[a collision-limit estimate on PBE0-D3(BJ) with Lindemann falloff] gas-phase reaction Mo(PhEt)2 → Mo(PhEt) + PhEt, PhEt: ethylbenzene (remark: not checked against measurements): log10 of the upper limit to the rate constant in s⁻¹ at 300 °C in 100 Pa of N2 = -11.1
[DD-RSH-CAM + a hydrogenic model with r2SCAN's band mass] wurtzite InN [P63mc], Sb on In's site (remark: an unsure finite-size correction; this method missed its lab check): (+2/+1) level relative to the valence band maximum = 0.66 eV, (+2/+1) level's depth below the conduction band minimum = 0.02 eV, (+1/0) level relative to the valence band maximum = 0.68 eV, (+1/0) level's depth below the conduction band minimum = 0.00 eV
[r2SCAN+rVV10 on rescaled rev-vdW-DF2 geometries] Cu in place of one Si atom 0.6 Å below the Si-terminated hexagonal MoSi2(10-11) surface (remark: the same calculation in rev-vdW-DF2 missed its lab check on pure metals): ΔE_sub (Cu from Cu(s), Si to Si(s)) = 0.99 eV, ΔE_seg (this site minus the equivalent site at 4.5 Å depth) = -0.19 eV
[ωB97M-V/SMD//B3LYP-D4 with no outer waters] aqueous CH4N2S, singlet; ligand, in any protonation state: thiourea: q_IAO(most negative donor atom) = -0.47 e, intrinsic atomic orbital (IAO) charge of the most positive hydrogen = 0.351 e
[r2SCAN + T-matrix and Boltzmann transport] wurtzite AlN [P63mc], Ge on Al's site, charge +1, no free-carrier scattering, 1e20 defects/cm³ (remark: this method missed its lab check on dopants that give free carriers; the defect's scattering is probably a little low): mean phonon-defect scattering rate τ⁻¹ at a frequency of 2 THz = 0.39 ns⁻¹, mean phonon-defect scattering rate τ⁻¹ at a frequency of 3 THz = 2.5 ns⁻¹, mean phonon-defect scattering rate τ⁻¹ at a frequency of 4 THz = 11 ns⁻¹, mean phonon-defect scattering rate τ⁻¹ at a frequency of 6 THz = 130 ns⁻¹, mean phonon-defect scattering rate τ⁻¹ at a frequency of 8 THz = 65 ns⁻¹, mean phonon-defect scattering rate τ⁻¹ at a frequency of 12 THz = 50 ns⁻¹
[rev-vdW-DF2] CH2CNCH_ads on iridium (111): Bader charge on the adsorbate (net) = -0.30 e, work-function difference between the surface with and without the adsorbate, one adsorbate per 1.03 nm² = -0.20 eV, ω_max of the adsorbate (harmonic) = 3011 cm-1
[r2SCAN+rVV10] 5-layer stack of WS2 in AbA BcB CbC BcB AbA stacking, anion positions in capital letters, lowest atomic plane first (remark: not checked against measurements): calculated bandgap energy = 1.24 eV
[LC-ωPBE-D3(BJ)/SMD//B3LYP-D4] Si–Si bond rupture in aqueous medium with F⁻ as the etching species (silicon represented by the cluster Si(OH)3–SiH3), 1 further explicit water, etchant at 1 mol/L, associative path (remark: this method missed its lab check; the change with temperature is unreliable; with so few waters the separated reactants lie too high, so the etchant seems too reactive): log10 k (Eyring, per bond, k in s⁻¹, 80 °C, 1 M etchant) = 8.4